First-principles data

Within hybrid DFT (HSE06), monoclinic Ag2CO2Br2 [C2/m] is found to have a computed minimum vertical gap between the valence and conduction bands of 3.01 eV and a computed band gap with SOC of 2.92 eV.
monoclinic Na3Sc2TiS6 [C2/m] was studied in hybrid DFT (HSE06), where its computed minimum vertical gap between the valence and conduction bands equals 1.95 eV.
NaBaAsO4 [P3m1] was studied in hybrid DFT (HSE06), where its computed minimum vertical gap between the valence and conduction bands equals 5.59 eV and its computed band gap with SOC equals 5.59 eV.
Within hybrid DFT (HSE06), RaSr2Sb2 [P-3m1] is found to have a computed minimum vertical gap between the valence and conduction bands of 2.05 eV, a computed band gap with SOC of 1.76 eV and a computed min. direct gap (incl. SOC) of 1.99 eV.
Within hybrid DFT (HSE06), Tl2GaAlS4 [I-4] is found to have a computed minimum vertical gap between the valence and conduction bands of 3.20 eV, a computed band gap with SOC of 2.44 eV and a computed min. direct gap (incl. SOC) of 2.79 eV.
Within hybrid DFT (HSE06), CrNbF6 [I4/mmm] is found to have a computed minimum vertical gap between the valence and conduction bands of 2.50 eV.
CsPaOS2 [P21/m] was studied in hybrid DFT (HSE06), where its computed minimum vertical gap between the valence and conduction bands equals 3.46 eV, its computed band gap with SOC equals 3.38 eV and its computed min. direct gap (incl. SOC) equals 3.43 eV.
Within hybrid DFT (HSE06), monoclinic KNd(SO4)2 [P2_1/c] (remark: 4f levels left out) is found to have a computed minimum vertical gap between the valence and conduction bands of 7.54 eV.
Ba2SrGa2As4 [C2/m] was studied in r2SCAN+rVV10, where its computed minimum vertical gap between the valence and conduction bands equals 0.20 eV.
Within GW (G₀W₀@HSE06), rhombohedral Hg4ZnTe5 [R3m] is found to have a computed minimum vertical gap between the valence and conduction bands of 0.26 eV, a VBM quasiparticle weight Z of 0.74 and a renormalisation factor Z at the conduction-band minimum of 0.76.
monoclinic RbMgPdCl6 [C2] was studied in hybrid DFT (HSE06), where its computed minimum vertical gap between the valence and conduction bands equals 1.87 eV.
Within hybrid DFT (HSE06), triclinic BaAg2SiSe3S [P1] is found to have a computed minimum vertical gap between the valence and conduction bands of 1.64 eV and a computed band gap with SOC of 1.38 eV.
monoclinic LiSrAmTeO6 [Pc] was studied in hybrid DFT (HSE06), where its computed minimum vertical gap between the valence and conduction bands equals 3.30 eV.
Ba3B10O17Br2 [C2/c] was studied in DFT (r2SCAN), where its computed minimum vertical gap between the valence and conduction bands equals 5.18 eV.
Within hybrid DFT (HSE06), Tl3TeCl7 [Cm] is found to have a computed minimum vertical gap between the valence and conduction bands of 2.97 eV, a computed band gap with SOC of 2.84 eV and a computed min. direct gap (incl. SOC) of 2.85 eV.
BaInBrCl2 [P21/m] was studied in hybrid DFT (HSE06), where its computed minimum vertical gap between the valence and conduction bands equals 4.03 eV and its computed band gap with SOC equals 3.97 eV.
trigonal Cs3RbMg2Cl8 [P-3m1] was studied in hybrid DFT (HSE06), where its computed minimum vertical gap between the valence and conduction bands equals 6.30 eV and its computed band gap with SOC equals 6.26 eV.
Within hybrid DFT (HSE06), rhombohedral Y3Mg2CrS8 [R-3m] is found to have a computed minimum vertical gap between the valence and conduction bands of 2.47 eV.
Within hybrid DFT (HSE06), KScPuCl6 [P-31c] is found to have a computed minimum vertical gap between the valence and conduction bands of 1.12 eV.
monoclinic LiMn3Cl8 [C2/m] was studied in hybrid DFT (HSE06), where its computed minimum vertical gap between the valence and conduction bands equals 0.78 eV.
KNa2PuI6 [R3] was studied in hybrid DFT (HSE06), where its computed minimum vertical gap between the valence and conduction bands equals 2.93 eV.
Within hybrid DFT (HSE06), NaHCl2 [R-3m] is found to have a computed minimum vertical gap between the valence and conduction bands of 6.81 eV and a computed band gap with SOC of 6.79 eV.
Within hybrid DFT (HSE06), triclinic FrCu(SO4)2 [P-1] is found to have a computed minimum vertical gap between the valence and conduction bands of 2.24 eV, a computed band gap with SOC of 2.21 eV and a computed min. direct gap (incl. SOC) of 2.24 eV.
Within DFT (r2SCAN), orthorhombic Mg2NbBO6 [Pnma] is found to have a computed minimum vertical gap between the valence and conduction bands of 4.30 eV.
orthorhombic SrBe2Si2O7 [Pmn2_1] was studied in DFT (r2SCAN), where its computed minimum vertical gap between the valence and conduction bands equals 6.70 eV.
monoclinic RbCu2AuS2 [C2/m] was studied in hybrid DFT (HSE06), where its computed minimum vertical gap between the valence and conduction bands equals 2.63 eV, its computed band gap with SOC equals 2.13 eV and its computed min. direct gap (incl. SOC) equals 2.52 eV.
Within GW (G₀W₀@r2SCAN), Y5ScN6 [C2/m] is found to have a computed minimum vertical gap between the valence and conduction bands of 1.64 eV, a VBM quasiparticle weight Z of 0.74, a renormalisation factor Z at the conduction-band minimum of 0.79, a computed band gap with SOC of 1.12 eV and a computed min. direct gap (incl. SOC) of 1.61 eV.
Within hybrid DFT (HSE06), C30H28N2NiS4 [P-1] is found to have a computed minimum vertical gap between the valence and conduction bands of 3.62 eV and a computed band gap with SOC of 3.58 eV.
monoclinic C14H14N4O3S [P2_1] was studied in hybrid DFT (HSE06), where its computed minimum vertical gap between the valence and conduction bands equals 3.74 eV and its computed band gap with SOC equals 3.73 eV.
Within hybrid DFT (HSE06), C7H4AgNO2S2 [P21/c] is found to have a computed minimum vertical gap between the valence and conduction bands of 2.61 eV and a computed band gap with SOC of 2.57 eV.
Na3Y3PaS8 [R-3m] was studied in hybrid DFT (HSE06), where its computed minimum vertical gap between the valence and conduction bands equals 1.74 eV.
monoclinic MnPO4 [C2/c] was studied in hybrid DFT (HSE06), where its computed minimum vertical gap between the valence and conduction bands equals 2.74 eV.